DFT results

Within GGA-PBEsol, the rock-salt AsSn (001) surface (Fm-3m, cubic) (11.4 Å thick) (remark: doubtful) is found to have a density of electronic states g(E) within roughly 0.2 eV on either side of the Fermi level of 0.463 states/eV per atom.
Within DFT-LDA, the (001) surface of Ru (Fm-3m) (16.9 Å film) is found to have a density of electronic states g(E) within roughly 0.2 eV on either side of the Fermi level of 1.278 states/eV per atom.